Simulation summary

- PdPtSi$_{2}$ in Pmn2$_{1}$, orthorhombic, 2 + 2 superlattice: DFT (PBEsol) volume 15 Å³/atom